crystal & space group & case & method & band gap of the r2SCAN starting point for G0W0 [eV] \\
\hline
trigonal Ni$_{2}$O$_{14}$PbRe$_{2}$Te & P3, #143 & start: r²SCAN & DFT (r2SCAN) & 1.93 \\
monoclinic Ni$_{9}$O$_{12}$V$_{2}$ & C2/m, #12 & start: r²SCAN & DFT (r2SCAN) & 0.94 \\
monoclinic nickel metavanadate & C2/c, #15 & start: r²SCAN & DFT (r2SCAN) & 2.30 \\